DFT results

Compound & Space group & System & Functional & Result \\
\hline
B2 GaRu & - & - & RPBE & DOS near E$_{F}$ (about ±0.2 eV) 0.950 states/eV per atom; mean Fermi velocity ⟨v$_{F}$⟩ 4.563 10⁵ m/s \\
Ga$_{3}$S$_{4}$Sb & I4/mmm, No. 139 & - & DFT (PBE) & DOS near E$_{F}$ (about ±0.2 eV) 0.478 states/eV per atom \\
GeReS$_{2}$Se$_{2}$ & P3m1, No. 156 & lattice fixed to that of SnReS$_{2}$Se$_{2}$ & rev-vdW-DF2 & DOS near E$_{F}$ (about ±0.2 eV) 0.500 states/eV per atom; degree of spin polarisation around E$_{F}$ 42.81 %; maximum spin magnetic moment on a single atom 0.765 μ_B \\
Ni$_{2}$Pt & Immm, No. 71 & - & DFT (PBE) & DOS near E$_{F}$ (about ±0.2 eV) 1.457 states/eV per atom; mean Fermi velocity ⟨v$_{F}$⟩ 2.753 10⁵ m/s; degree of spin polarisation around E$_{F}$ -71.82 %; maximum spin magnetic moment on a single atom 0.703 μ_B \\